First-principles data

According to RPBE, a Si dangling bond (backed by two Si and one Ge, a centre of the Pb family) near the interface of SiO2 on Si0.75Ge0.25(001) strained to Si (0.9 Å into the Si0.75Ge0.25 from interface 1, total charge 0, reaction: Si-H + H2S → Si-SH + H2) (remark: one path at one site in one model; the reactants have a lower arrangement; not checked against measurements) has an E(initial) w.r.t. isolated passivated site (q = 0) + gas-phase H2S of 1.67 eV.